Within PBEsol, cluster of 6 Mo atoms on Ir(111) (lowest-energy structure found, unreacted with the surface) (remark: the same calculation in r2SCAN+rVV10 missed its lab check; rests on an intact structure that is metastable against reacting with the surface) is found to have an energy to split into adsorbed clusters of 4 and 2 atoms of 1.11 eV.
Within PBEsol, a 6-atom Ru cluster on Ru(0001) (lowest form found, unreacted with the surface) (remark: the same calculation in r2SCAN+rVV10 missed its lab check; a larger cell may hold a lower, longer shape) is found to have an energy to split into adsorbed clusters of 4 and 2 atoms of 1.72 eV.
a 6-atom Ta cluster on TiN(111), with a full layer of O in the places of the next N (lowest form found, unreacted with the surface) was studied in r2SCAN+rVV10 (remark: this method missed its lab check; a much lower form may have been missed; a larger cell may hold a lower, longer shape; rests on an intact structure that is metastable against reacting with the surface; an idealized termination), where its energy to split into adsorbed clusters of 4 and 2 atoms equals 3.73 eV.
a 6-atom Ir cluster on monolayer MoS2 (lowest form found, unreacted with the surface) was studied in r2SCAN+rVV10 (remark: this method missed its lab check; rests on an intact structure that is metastable against reacting with the surface), where its energy to split into adsorbed clusters of 4 and 2 atoms equals 3.37 eV and its energy to split into adsorbed clusters of 3 and 3 atoms equals 3.84 eV.
Within PBEsol, Ru_6/ML-WSe2 (ML = monolayer) (lowest-energy structure found, unreacted with the surface) (remark: the same calculation in r2SCAN+rVV10 missed its lab check; rests on an intact structure that is metastable against reacting with the surface; its magnetic state differs between methods) is found to have an energy to split into adsorbed clusters of 4 and 2 atoms of 4.14 eV.
Within PBEsol, a 6-atom Sb cluster on W(110) (lowest form found, unreacted with the surface) (remark: the same calculation in r2SCAN+rVV10 missed its lab check; a larger cell may hold a lower, longer shape) is found to have an energy to split into adsorbed clusters of 4 and 2 atoms of 0.09 eV.
Within r2SCAN+rVV10, a 6-atom W cluster on bare α-MoO3(010) (lowest form found, unreacted with the surface) (remark: this method missed its lab check; an atom lies within the surface; a larger cell may hold a lower, longer shape; rests on an intact structure that is metastable against reacting with the surface) is found to have an energy to split into adsorbed clusters of 4 and 2 atoms of -1.87 eV.